{"formula": "I4/mcm Ir3Si(001) on Pnma Sr3SiO(010)", "xc": "r²SCAN+rVV10", "shortest distance across [Å]": 1.96, "interface dipole [eV]": 2.94}
{"formula": "orthorhombic Ti₃B₄(001) on top of SiO₂(001) (P4₁2₁2)", "xc": "r²SCAN+rVV10", "shortest distance across [Å]": 1.97}
{"formula": "P21/m TaSe3(10-1) on R-3m BaTiF6(11-20)", "xc": "r²SCAN+rVV10", "shortest distance across [Å]": 2.92, "interface dipole [eV]": -0.10}
{"formula": "hexagonal TiB₂(0001) on top of t-HfO₂(001)", "xc": "r²SCAN+rVV10", "shortest distance across [Å]": 2.06, "interface dipole [eV]": 1.07}
{"formula": "Fm-3m PbTe(100) on Fd-3m C(100)", "xc": "r²SCAN+rVV10", "shortest distance across [Å]": 2.17}
{"formula": "Pnnm RuP2(010) on P-6c2 BaTiSi3O9(11-20)", "xc": "r²SCAN+rVV10", "shortest distance across [Å]": 1.59}
{"formula": "hexagonal Ti₂AlC(0001) on top of tetragonal SrHCl(001)", "xc": "r²SCAN+rVV10", "shortest distance across [Å]": 2.53, "interface dipole [eV]": 2.16}
{"formula": "rhombohedral As(0001) on top of orthorhombic Ca₂Sn(101)", "xc": "r²SCAN+rVV10", "shortest distance across [Å]": 2.63, "interface dipole [eV]": 1.35}
{"formula": "hexagonal Re(101̄0) on top of cubic perovskite SrMnO₃(111)", "xc": "r²SCAN+rVV10", "shortest distance across [Å]": 2.00, "interface dipole [eV]": 0.79}
{"formula": "cubic Mg₂Ge(111) on top of cubic Si(111)", "xc": "r²SCAN+rVV10", "shortest distance across [Å]": 2.59}
{"formula": "Fd-3m C(110) on C2/m BiSe2(100)", "xc": "r²SCAN+rVV10", "shortest distance across [Å]": 2.02}
{"formula": "cubic Fe₄N(110) on top of tetragonal HgCdTe₂(100) [zincblende (110)]", "xc": "r²SCAN+rVV10", "shortest distance across [Å]": 2.59, "interface dipole [eV]": -0.47}
{"formula": "cementite-type Cr₃C(010) on top of InSe(0001) (P6₃/mmc)", "xc": "r²SCAN+rVV10", "shortest distance across [Å]": 2.36, "interface dipole [eV]": -0.48}
{"formula": "monoclinic NbAs₂(001) on top of orthorhombic SrHfO₃(001)", "xc": "r²SCAN+rVV10", "shortest distance across [Å]": 2.04, "interface dipole [eV]": 1.09}
{"formula": "orthorhombic BaAg₂(011) on top of orthorhombic Ca₂SnO₄(010)", "xc": "r²SCAN+rVV10", "shortest distance across [Å]": 2.42, "interface dipole [eV]": -2.14}
{"formula": "rhombohedral As(0001) on top of tetragonal CuAlS₂(101)", "xc": "r²SCAN+rVV10", "shortest distance across [Å]": 2.38, "interface dipole [eV]": -0.42}